DFT results

LaIrAl2 [Cmcm] was studied in MACE-MPA-0 (machine-learned potential) (remark: without LO-TO splitting), where its maximum zone-center phonon frequency (no LO-TO splitting) equals 321 cm-1.